DFT results

Ba2CuO3 [No. 71], +1% uniaxial strain along [001], other dimensions held by DFT-LDA -> DOS within ~0.2 eV of EF 0.121 states/eV per atom
W8NbMo [No. 2], -4.5% biaxial strain in the (001) plane by MN15-L -> DOS within ~0.2 eV of EF 0.427 states/eV per atom
CaZnAgIn [No. 216] by MS1 -> DOS within ~0.2 eV of EF 0.315 states/eV per atom, average Fermi velocity 9.454 10⁵ m/s
Nb2AlC [No. 160], on the lattice of Nb2GaC by rev-vdW-DF2 -> DOS within ~0.2 eV of EF 0.388 states/eV per atom, average Fermi velocity 4.814 10⁵ m/s
MgTi3N [Pm-3m] by DFT (PBEsol) -> DOS within ~0.2 eV of EF 0.605 states/eV per atom, G_VRH 89.09 GPa, VRH-averaged elastic modulus E 223.2 GPa, second-order elastic constant C11 269.9 GPa, second-order elastic constant C12 90.53 GPa, second-order elastic constant C44 88.69 GPa
Ta5W [No. 164], at 16 GPa by r2SCAN meta-GGA -> DOS within ~0.2 eV of EF 1.014 states/eV per atom
2H-TaSe2, +1.6% uniaxial strain along [1-100], other dimensions held by SCAN -> DOS within ~0.2 eV of EF 0.795 states/eV per atom
Ba2ZrTaO6 [No. 225] by DFT (PBEsol) -> DOS within ~0.2 eV of EF 0.190 states/eV per atom, G_VRH 92.04 GPa, VRH-averaged elastic modulus E 235.5 GPa, second-order elastic constant C11 350.4 GPa, second-order elastic constant C12 91.82 GPa, second-order elastic constant C44 73.12 GPa
La2InCuSi2 [No. 187], on the lattice of La2AgCuSi2 by vdW-DF-cx -> DOS within ~0.2 eV of EF 0.690 states/eV per atom
Ge4C [No. 160], +1% biaxial strain in the (0001) plane by DFT-LDA -> DOS within ~0.2 eV of EF 0.095 states/eV per atom
LuMo5 [No. 123], on the lattice of LaMo5 by r2SCAN meta-GGA -> DOS within ~0.2 eV of EF 0.837 states/eV per atom
Ta2W2Nb [I4mm] by r2SCAN meta-GGA -> DOS within ~0.2 eV of EF 0.855 states/eV per atom, polarization-averaged intraband plasma energy 7.186 eV, basal-plane Drude plasma energy ħω_p 7.625 eV, intraband plasma frequency ωp (E ∥ c) 6.216 eV, bulk resistivity × MFP, directional mean 6.403 10⁻¹⁶ Ω m², in-plane ρ0 × λ (⊥ c) 5.621 10⁻¹⁶ Ω m²